formula	system	theory	remark	total electron-impact ionization cross section at 10 eV [Å²]	total electron-impact ionization cross section at 12 eV [Å²]	total electron-impact ionization cross section at 15 eV [Å²]	total electron-impact ionization cross section at 20 eV [Å²]	total electron-impact ionization cross section at 30 eV [Å²]	total electron-impact ionization cross section at 50 eV [Å²]
gaseous MoOCl	name: chlorooxomolybdenum	binary-encounter-Bethe (BEB) theory on Hartree-Fock orbitals with an ωB97M-V threshold	not checked against measurements; Hartree-Fock's electronic state may differ from DFT's	0.154	0.377	1.30	3.32	5.99	8.14